Calculated properties

1. Ta2NbCo9 (P-3m1, #164): DFT-PBE atomic volume 12 Å^3/atom
2. GaAl3O6 (Cm, #8): MACE-MPA-0+D3(BJ) (machine-learned potential) heat of formation -2.8 eV atom⁻¹
3. ThRu2Ge2 (I4/mmm, #139), under uniaxial strain of +0.8% in the [110] direction: DFT (r2SCAN) calculated electronic band gap 0.0 eV
4. CdBrI, two-dimensional crystal, in-plane ε_xx = ε_yy = +0.8%: DFT (r2SCAN) strain energy 0.720 meV/atom, avg. in-plane σ_2D (tension > 0) 0.301 N/m